{"compound": "FeCoAlSi", "space_group": "F-43m", "system": "(110) surface", "method": "PET-MAD", "machine learning force field (MLFF) energy of nondissociative H2O adsorption at MLFF-relaxed geometries [eV]": -0.54}